Computed values

Calculations on the 96 O atoms in amorphous InGaZnO4 cooled from the melt at 3 K/ps (defect-free, melt-quenched sample 3) with DFT (r2SCAN) (remark: not checked against measurements; a learned potential made the glass) yield a width (standard deviation) of the distribution of initial-state 1s shifts over oxygen atoms of 0.36 eV, a min. O 1s ΔE_B (initial state, vs. mean) of -0.91 eV and an initial-state E_B,max − ⟨E_B⟩ for the O 1s level of these atoms of 1.07 eV.

With r2SCAN+rVV10, we obtain for the reaction BuSH → C4H9S* + H* (by C-H scission; BuSH = butanethiol) on clean Ru(0001) surface (1.01 nm² supercell) a d_TS(C–H) of the bond cleaved in the reaction of 1.47 Å and a minimum possible magnitude of the transition state's imaginary frequency of 920 cm-1.

With r2SCAN+rVV10, we obtain for initially bare Si(100), with buckled dimers (p(2×2)), after adsorbing 13.5 H per nm² (1.18 nm² cell) (remark: a rebuilt layer, which a real surface needn't reach; from a provisional projection) an ICOHP_avg,before of retained Si–Si back bonds for surface Si that ends up bonded to 1 added H of -5.31 eV and an average back-bond ICOHP to Si after surface modification (unbroken bonds, surface Si with 1 added H) of -5.54 eV.

Calculations on the reaction Al(CH3CH(CH2)CH3)3Cl* + TiCl3* → Al(CH3CH(CH2)CH3)2Cl* + Ti(CH3CH(CH2)CH3)Cl3* on Al-terminated γ-TiAl(110) with harmonic transition-state theory on RPBE//rev-vdW-DF2 (remark: may include the slab's own magnetism) yield a log₁₀(k_1/s⁻¹), forward step, per site with θ = 1 for each adsorbed reactant, T = 200 °C of 3.2, a log₁₀(k_1/s⁻¹), forward step, per site with θ = 1 for each adsorbed reactant, T = 300 °C of 4.8 and a log₁₀(k_1/s⁻¹), forward step, per site with θ = 1 for each adsorbed reactant, T = 400 °C of 5.9.

Calculations on iron on the hafnium site in monoclinic hafnia (net spin moment: 4 μB for charge 0, 5 μB for charge -1) with DFT (r2SCAN) (remark: the spin is unsure; the host also self-traps holes; such energies were too low in their lab check) yield a vertical photoionization energy for hole emission from charge state 0 of 1.72 eV.

Calculations on oxygen vacancy in amorphous In–Ga–O (In:Ga = 1:5) with HSE06 + transition-state theory with r2SCAN prefactors (remark: a learned potential made the glass; not checked against measurements) yield a sample-to-sample σ of the diffusion activation energy E_a(D), charge +2, temperature range 100–400 °C of 0.26 eV.

Calculations on the Cu adatom on Al-terminated θ-CuAl2(110) (top atoms rearranged into the most stable geometry found in the bulk-terminated surface cell) with DFT (r2SCAN) (remark: this method missed its lab check on pure metals' adatoms) yield a migration barrier parallel to [1-11] of 0.67 eV, a total activation energy of diffusion (E_form + E_mig) in the [1-11] direction, stoichiometric crystal at 300 °C of 1.15 eV, a migration energy barrier transverse to [1-11] of 0.74 eV, a total activation energy of diffusion (E_form + E_mig), direction perpendicular to [1-11], stoichiometric crystal at 300 °C of 1.22 eV and a migration energy perpendicular to [1-11] referenced to the lowest metastable state on the path of 0.67 eV.

Calculations on tetrakis(dimethylamido)molybdenum adsorbed on a full inhibitor layer of acetic acid (bound by AcOH + OH* → C2H3O2* + H2O; 3.4 per nm²), less one molecule per cell, on amorphous SiO2 with 4.1 OH per nm² (1.45 nm² cell, gas at 10 Pa) with transition-state theory on HSE06-D3(BJ)//r2SCAN+rVV10 (remark: not checked against measurements; one patch of a glass that a learned potential made; the slab has a lower form; with estimated vibrations) yield a log10 θ_mol,eq (fractional, non-reactive) at 250 °C of -14.1.

With LAK on r2SCAN geometries, we obtain for a Zn atom (bonded to 4 O at 1.91 to 2.09 Å) in a-In–Ga–Zn–O with cation ratio In:Ga:Zn = 1:1:2 (defect-free, melt-quenched sample 3) (remark: such values missed their lab check; a learned potential made the glass) a ⁶⁷Zn quadrupolar coupling constant C_Q of -22.9 MHz.

With transition-state theory on optB88-vdW//r2SCAN+rVV10, we obtain for the reaction TaCl5 → TaCl4* + Cl* at a full inhibitor layer of (dimethylamino)trimethylsilane (bound by SiMe3(NMe2) → SiC5H14N* + ½ H2; 2.0 per nm²), less one molecule per cell, on bare Mo(110) (1.54 nm² cell, gas at 10 Pa) (remark: not checked against measurements; with estimated vibrations) a common logarithm of the forward reaction rate coefficient (per second, from the adsorbed state) at 400 °C of 12.7.

Calculations on a polycrystalline fluorite CoSi2 interconnect line with a 1 nm nonconducting liner (trench twice as deep as wide, 295 K, diffuse walls, grain length a third of the conductor's width) with LAK + a Boltzmann-Landauer line model (remark: not checked against measurements; some of the line model's inputs missed their lab checks; the grain boundaries' resistance may not be converged; a grain boundary is taken without spin, though a magnetic state lies lower; the grain boundaries' resistance may depend on the cell) yield a resistance per unit length for a 12 nm wide trench of 3940 Ω/μm.

Calculations on the aqueous oxidation of the Si-Si bond of Si(OH)3-SiH3 (a cluster model of silicon) by H2O2 with F⁻ (extra explicit H2O: 3, etchant: 1 M and preassociated, oxidation: multistep) with DLPNO-CCSD(T)/CBS//B3LYP-D4 plus ωB97M-V/SMD solvation (remark: this method missed its lab check; the change with temperature is unreliable) yield a log10 of the Eyring rate constant per bond (s⁻¹) at 80 °C and 1 M preassociated etchant of 1.0.

Calculations on the reaction Mo(C6H6)2 → C12H11Mo* + H* (by C-H scission, on the surface's metal atoms) at a full inhibitor layer of bis(dimethylamino)dimethylsilane (bound by SiMe2(NMe2)2 → SiC4H12N* + C2H6N*; 1.1 per nm²), less one molecule per cell, on clean TiN(100) (1.78 nm² supercell) with r2SCAN+rVV10 (remark: its electronic state is in doubt) yield a reacting C-H distance at the transition state of 1.71 Å, a reacting H-Ti distance at the transition state of 1.75 Å and a reacting C-Ti distance at the transition state of 2.18 Å.

Calculations on sulfur on the oxygen site in rutile germania with DFT (r2SCAN) yield a closest sulfur–oxygen distance, charge state +2 of 1.70 Å, a Δr(S) from the lattice site, q = +2 of 0.63 Å, a closest sulfur–germanium distance, charge state +1 of 2.15 Å, a Δr(S) from the lattice site, q = +1 of 0.10 Å, a closest sulfur–germanium distance, charge state 0 of 2.11 Å and a Δr(S) from the lattice site, q = 0 of 0.36 Å.

Calculations on the reaction C6H9* + H2O → hexyne + OH* at a full inhibitor layer of 3-hexyne (bound by hexyne → C6H9* + ½ H2; 2.7 per nm²) on clean Cu(111) surface (supercell area 1.48 nm², p_gas = 10 Pa) with transition-state theory on rev-vdW-DF2//r2SCAN+rVV10 (remark: r2SCAN+rVV10 missed its lab check on layers' densities and losses; a higher saddle may lie on the way; the loss may only thin the layer) yield a log10 of the site-normalised net rate (s⁻¹) at 150 °C, parallel reactions not considered of -2.7, a log10 of the site-normalised net rate (s⁻¹) at 250 °C, parallel reactions not considered of -2.1, a log10 of the site-normalised net rate (s⁻¹) at 350 °C, parallel reactions not considered of -1.7 and a log10 of the site-normalised net rate (s⁻¹) at 450 °C, parallel reactions not considered of -1.3.

With hybrid DFT (HSE06), we obtain for a Si DB (Si2O≡Si•) near the Si(001)/nitrided SiO2/HfO2 interface (0.4 Å inside the Si from interface 1, where its top (001) surface meets SiO2) (remark: one site in one model; this method failed its lab check) a (+1/0) charge transition level above the Si VBM of 0.29 eV, a trap level depth E_c − E_t for the +1/0 transition, relative to E_c of silicon of 0.84 eV, an ε(+1/0) − E_VBM, a-SiO2 of 4.06 eV, a CTL (+1/0) depth below the a-SiO2 CBM of 3.42 eV, an ε(+1/0) − E_VBM, a-HfO2 of 3.36 eV and a CTL (+1/0) depth below the a-HfO2 CBM of 2.20 eV.

With r2SCAN+rVV10, we obtain for the RhAl(110)/w-AlN(0001)/RhAl(110) heterostructure under short-circuit boundary conditions (CsCl-structure RhAl strained onto a film of 8 cation planes, atomically abrupt contacts, single-domain state, plane numbering follows the polarization direction) (remark: not checked against measurements; the electrode is strained by up to 6.4%) an average cation charge from Bader analysis in cation layer 1 of 2.39 e, an average cation charge from Bader analysis in cation layer 2 of 2.40 e, an average cation charge from Bader analysis in cation layer 3 of 2.40 e, an average cation charge from Bader analysis in cation layer 4 of 2.40 e, an average cation charge from Bader analysis in cation layer 5 of 2.40 e and an average cation charge from Bader analysis in cation layer 6 of 2.40 e.

With r2SCAN+rVV10, we obtain for initially bare Si0.5Ge0.5(100), with buckled dimers (p(2×2)), after adsorbing 8.2 Br per nm² (1.23 nm² surface cell) (remark: a rebuilt layer, which a real surface needn't reach; from a provisional projection; one random arrangement of the alloy) a mean ICOHP per Br–Si bond, added Br with 1 Si neighbours of -6.56 eV and a mean Br-Si bond order (ICOBI) for added Br bonded to 1 Si of 0.94.

Calculations on an O atom (bonded to 1 In, 1 Ga and 2 Zn; 3.68 Å from the defect) at an O vacancy holding one H (charge +1; as H on metal; the missing O was bonded to 3 In and 1 Zn; nearest metals In at 2.1 Å, In at 2.3 Å, Zn at 2.3 Å, In at 2.4 Å and Zn at 3.2 Å) in amorphous In-Ga-Zn oxide (In:Ga:Zn = 4:2:3) with DFT (r2SCAN) (remark: such values missed their lab check; a learned potential made the glass) yield an electric quadrupole coupling constant C_Q of the O-17 nucleus of -2.16 MHz and an EFG tensor asymmetry of 0.78.

Calculations on TiBr4 adsorbed on Si-terminated C49-TiSi2(021) (axes a < c < b) with RPBE//rev-vdW-DF2 (remark: the same calculation in rev-vdW-DF2 missed its lab check; some starts fell apart, so it may be short-lived) yield a ΔE_ads (negative for stable adsorption) of 0.25 eV and a reaction energy of formation from solid titanium, gaseous HBr and gaseous H2 of -4.51 eV.

With ωB97M-V//ωB97X-D3(BJ), we obtain for the gas-phase dissociation Ga(MeCp)Me2⁺ → GaMe2 + MeCp⁺ (remark: not checked against measurements; a ground state's spin is unsure) an E_diss at 0 K of 3.47 eV.

Calculations on a C atom (in C6H18HfN3; bonded to 3 H and N; one of 6 alike) of the adsorbed product of the step O-H* + Hf(NMe2)4 → O-Hf(NMe2)3* + HNMe2 on Ge(100)-(2×1), with one OH and one H on each dimer, and every OH on the same side of the row (coverage 0.78 per nm²) with r2SCAN on r2SCAN+rVV10 geometries (remark: the product may have lower forms) yield a net Bader charge of the carbon atom in the ground state of 0.30 e, a final-state Bader charge of C, including the core-hole charge of -0.73 e, a Bader electrons gained by the adsorbate upon core-hole creation (overestimates the charge transfer) of 0.11 and a range of initial-state C 1s core-level shifts among like atoms (max − min) of 0.43 eV.

With LAK on r2SCAN geometries, we obtain for an O atom (bonded to 3 Ga at 1.80 to 1.91 Å) in a-In–Ga–Zn–O with cation ratio In:Ga:Zn = 1:2:1 (defect-free, melt-quenched sample 1) (remark: such values missed their lab check; a learned potential made the glass) an electric quadrupole coupling constant C_Q of the O-17 nucleus of 4.82 MHz.

Calculations on the reaction Al-O + HBr → Al-Br + H-O of one molecule with one Al-O bond in Al2O3 with an amorphous structure (one representative bond, d(Al–O) = 1.79 Å, forming ∠Al–O–Al = 125° and 134°, attacked Al bound to 4 O, leaving O to 3 Al) with r2SCAN+rVV10 (remark: this method missed its lab check on reaction energies; a learned potential made the glass; other bonds change too; the search is unsure in glasses with a metal; the molecule falls apart with no barrier) yield a ΔE_r with respect to the isolated gas molecule and the empty glass host (exothermic if < 0) of 3.19 eV.